Calculated properties

At the r²SCAN level, an O atom (bonded to 1 In and 3 Zn; 3.94 Å from the defect) at an O vacancy (charge +2; the missing O was bonded to 1 In, 1 Ga and 1 Zn; nearest metals Zn at 2.1 Å, Ga at 2.4 Å, In at 2.5 Å, In at 3.0 Å and Zn at 3.0 Å) in In-Ga-Zn oxide (amorphous, 4:2:3 metal atomic ratio) (remark: such values missed their lab check; a learned potential made the glass) shows a C_Q (e²qQ/h) of ¹⁷O of -2.77 MHz and an electric field gradient asymmetry parameter of 0.81.
According to r²SCAN, an O atom (neighbours Zn at 1.99 Å (which has 4 O), In at 2.08 Å (5 O), In at 2.08 Å (5 O); 2.75 Å from the defect) at an O vacancy (charge 0; the missing O was bonded to 1 In and 2 Ga; nearest metals Ga at 1.6 Å, Ga at 1.6 Å, In at 2.1 Å, Zn at 3.2 Å and In at 3.2 Å) in amorphous In-Ga-Zn oxide (In:Ga:Zn = 2:1:1) (remark: such values missed their lab check; a learned potential made the glass; the sign means little, as η is near 1) has a C_Q (e²qQ/h) of ¹⁷O of -3.55 MHz and an electric field gradient asymmetry parameter of 0.97.